Computed values

Nb$_2$C (diniobium carbide) in P-3m1 (+1.2% shear strain between [1-100] and [11-20]) was studied in DFT-r2SCAN, where its average DOS within approximately ±0.2 eV of the Fermi level equals 0.331 states/eV per atom, its mean magnitude of the group velocity on the Fermi surface equals 3.351 10⁵ m/s, its E$_{strain}$ equals 0.889 meV/atom and its shear stress τ equals 1.654 GPa.